When the neutral point defect V_Ti in TiNbCN in P4/mmm (32-site supercell, all Δμ = 0 relative to the elemental phases) is calculated with PET-OMat-S (machine-learned potential), the formation energy is 3.53 eV.
When the neutral point defect O_i in Mg2TiGeO6 in R3 (40-site supercell, all Δμ = 0 relative to the elemental phases) is calculated with DFT-r2SCAN (remark: doubtful: it includes the strain energy of another functional's geometry), the formation energy is 1.68 eV.
We ran PET-OMat-S (machine-learned potential) on the neutral point defect H_i in rhombohedral antimony in R-3m (32-site supercell, all Δμ = 0 relative to the elemental phases) and found that its formation energy is 0.95 eV.
We ran SevenNet-l3i5 (machine-learned potential) on the neutral point defect Al_Co in cobalt aluminide in R-3m (32-atom simulation cell, Al-rich chemical potentials) and found that its formation energy is -0.44 eV.
When the neutral point defect Ge_Sn (site 1 of 2) in Sn3GeO8 in P2/m (24-site supercell, all Δμ = 0 relative to the elemental phases) is calculated with DFT-PBEsol, the formation energy is 0.30 eV.
When a neutral Zn vacancy in rutile ZnF2 in P42/mnm (24-atom cell, F-rich) is calculated with SevenNet-l3i5 (machine-learned potential), the formation energy is 1.04 eV.
We ran r2SCAN+rVV10 on the neutral point defect H_i in zinc metasilicate in C2/m (30-site supercell, all Δμ = 0 relative to the elemental phases) (remark: doubtful: it includes the strain energy of another functional's geometry) and found that its formation energy is 1.98 eV.
We ran DFT-PBEsol on the neutral point defect V_Si (site 5 of 5) in GeSi5 in Cmc21 (36-atom simulation cell, Ge-rich chemical potentials) (remark: doubtful: it includes the strain energy of another functional's geometry) and found that its formation energy is 3.35 eV.
We ran PBE+D3(BJ) on the neutral point defect S_Te (site 2 of 3) in Ga4Te3S in P3m1 (32-site supercell, all Δμ = 0 relative to the elemental phases) and found that its formation energy is -0.74 eV.
When the neutral point defect V_Au in ScAuGe in P63mc (36-site supercell, all Δμ = 0 relative to the elemental phases) is calculated with PET-OMAD-S (machine-learned potential), the formation energy is 1.24 eV.
We ran PET-OMat-S (machine-learned potential) on the neutral point defect Cu_i in LaYTa2O8 in C2 (24-site supercell, all Δμ = 0 relative to the elemental phases) and found that its formation energy is 3.63 eV.
We ran PET-OMAD-S (machine-learned potential) on a neutral Zn interstitial in HgZnTe2 in P-4m2 (32-atom cell, from the pure elements) and found that its formation energy is 1.13 eV.
We ran MACE-MPA-0 (machine-learned potential) on a neutral Hf vacancy (site 2 of 2) in Hf3ZrO8 in P-42m (24-atom cell, from the pure elements) and found that its formation energy is 16.23 eV.
We ran SevenNet-l3i5 (machine-learned potential) on the neutral point defect V_Li in LiGaSSe in P3m1 (36-site supercell, all Δμ = 0 relative to the elemental phases) and found that its formation energy is 2.00 eV.
We ran PBE+D3(BJ) on the neutral point defect V_Se (next to 3 W) in WMo3S6Se2 in P3m1 (36-site supercell, all Δμ = 0 relative to the elemental phases) and found that its formation energy is 2.67 eV.
We ran MACE-MPA-0 (machine-learned potential) on the neutral point defect V_Ge (site 1 of 5) in SiGe5N8 in Pm (28-site supercell, all Δμ = 0 relative to the elemental phases) and found that its formation energy is 8.76 eV.
When the neutral point defect I_i in Cd2Hg2Cl3I5 in Pmm2 (24-site supercell, all Δμ = 0 relative to the elemental phases) is calculated with PBE+D3(BJ), the formation energy is 0.95 eV.
We ran DFT-PBE on the neutral point defect Hf_Ti (next to 6 N) in Hf2TiCN2 in P3m1 (36-site supercell, all Δμ = 0 relative to the elemental phases) and found that its formation energy is -0.23 eV.
We ran DFT-PBE on the neutral point defect In_Sc (site 2 of 2) in Y2Sc2InN5 in Cm (30-site supercell, all Δμ = 0 relative to the elemental phases) (remark: doubtful: it includes the strain energy of another functional's geometry) and found that its formation energy is 4.40 eV.
We ran DFT-r2SCAN on a neutral Ba interstitial in BaSrCd4P4 in C2/m (30-atom cell, from the pure elements) and found that its formation energy is 1.42 eV.
When the neutral point defect S_Se (site 1 of 2) in Pt3Se4S2 in R3 (36-site supercell, all Δμ = 0 relative to the elemental phases) is calculated with MACE-MPA-0 (machine-learned potential) (remark: doubtful: it includes the strain energy of another functional's geometry), the formation energy is -0.08 eV.
We ran r2SCAN+rVV10 on a neutral Ti vacancy in γ-TiAl in P4/mmm (32-atom cell, Ti-rich) (remark: doubtful: it includes the strain energy of another functional's geometry) and found that its formation energy is 2.29 eV.
We ran DFT-PBEsol on the neutral point defect Ge_i in hexagonal-diamond germanium in P63/mmc (48-site supercell, all Δμ = 0 relative to the elemental phases) and found that its formation energy is 2.77 eV.
When the neutral point defect V_O (site 1 of 6) in La2LuScO6 in Pm (30-site supercell, all Δμ = 0 relative to the elemental phases) is calculated with r2SCAN+D3(BJ)-ATM, the formation energy is 6.69 eV.